First-principles data

Q: What does rev-vdW-DF2 give for solid Zn(tmeda)(C3H9SeSi)2 (C3H9SeSi has SMILES C[Si](C)(C)[Se-]) (molecular crystal, space group P21/c, 4 formula units per primitive cell, an ordered model of a disordered crystal)?
A: The average Zn–Se bond length is 2.403 angstrom, the average Zn–N bond length is 2.177 angstrom, the nearest H–H distance between neighbouring molecules is 2.28 angstrom, the shortest intermolecular Se···H distance is 2.91 angstrom and the shortest intermolecular C···H distance is 2.88 angstrom.